Sr3Ga3Ge2TaO14 [P321], Al substituting for Ge, 1 in 4 by AM05 (remark: doubtful: it includes the strain energy of another functional's geometry) → energy of substitution -0.69 eV
Sn2Si2CGe3 [Cmm2], neutral Ge vacancy (V(Ge)) (next to 3 Si and 1 Sn), 32-atom simulation cell, with respect to the elemental phases by HSE06 (remark: doubtful: it includes the strain energy of another functional's geometry) → defect formation enthalpy ΔH_f 3.24 eV
MgZn3O4(100) [I4/mmm], 8.5 Å slab by r²SCAN → CBM depth below vacuum 3.25 eV
Y3Au2Ga(110) [P4/mmm], 10.0 Å slab by r²SCAN → DOS within ~0.2 eV of E_F 0.615 states/eV per atom
CsMg2Zn2As3 [P-4m2], Ba substitutional on Cs (Ba(Cs)), substituted fraction x = 1/4 by r²SCAN → cell parameter a 4.323 Å, c-axis length 10.36 Å, mean dopant-site bond length (CN = 20) 4.023 Å, volumetric strain based on volume per atom -2.997 %
La3NiSi3(010) [Imm2], 4.3 Å slab by LDA → work function Φ 2.90 eV
YAu2Al2 [I4/mmm] by r²SCAN+D3(BJ) → DOS within ~0.2 eV of E_F 0.445 states/eV per atom
GaAlNP [P-4m2] by r²SCAN (remark: doubtful: the average over energy may be far from the value at the Fermi level itself, and can even change the other way) → DOS within ~0.4 eV of E_F 0.078 states/eV per atom